Simulation summary

Ge-site In (InGe) (site 2 of 8) in Co3Ni5Ge8 in No. 6 (1-in-16 replacement) was studied in HSE, where its D(E) averaged from about 0.4 eV below to about 0.4 eV above E_F equals 0.234 states/eV per atom. Within r²SCAN, Sc4Ru2ZnGa (11-20) in No. 166 (t_film = 11.4 Å) is found to have a D(E) averaged from about 0.2 eV below to about 0.2 eV above E_F of 0.694 states/eV per atom. Within PET-OMat-S (machine-learned potential), NbCo3C4 in No. 221 (remark: doubtful: the cell and its end members may not have kept one structure) is found to have an excess enthalpy over a mechanical mixture of Fm-3m NbC and Fm-3m CoC of 139.9 meV atom⁻¹. Y2Ag2Sn in No. 127 was studied in GGA-PBEsol, where its atomic volume equals 22.9 Å^3/atom. The (100) surface of Mg2Pd in I4/mcm (9.5 Å film) was studied in mBEEF, where its work function φ equals 3.47 eV. Within r²SCAN, a neutral Hf vacancy (VHf) in Hf2ZrNbN4 in No. 123 (32 atoms per supercell) is found to have a mean outward NN displacement Δr around the defect of 0.036 Å and a maximum host-atom displacement of 0.137 Å. Within r²SCAN, the (001) surface of PdTeI in P42/mmc (11.2 Å film) (remark: doubtful: the gap is so narrow that the bands may be crossed or inverted) is found to have a computed band gap of 0.03 eV. Within HSE, Co4ZnGa3 in No. 166 is found to have a D(E) averaged from about 0.2 eV below to about 0.2 eV above E_F of 0.188 states/eV per atom. Sn-site Pb (PbSn) in ζ-Cu10Sn3 in No. 176 (1-in-6 replacement) was studied in r2SCAN+SOC (remark: doubtful: it includes the strain energy of another functional's geometry), where its substitution energy equals 0.81 eV. C3NH5Br in No. 2 was studied in r2SCAN+D3(BJ), where its computed minimum direct band gap equals 4.064 eV. Within SevenNet-l3i5+D3(BJ) (machine-learned potential), a neutral S antisite on the Se site (SSe) (site 4 of 7) in ordered Sn0.5Ge0.5S0.25Se1.75 in No. 156 (36-atom supercell, elemental reference states) is found to have a formation enthalpy of -0.28 eV. Al-site Mo (MoAl) in YAP (yttrium monoaluminate) (1-in-8 replacement) was studied in mTASK, where its net magnetic moment of the simulation cell (spin only) equals 3 Bohr magnetons.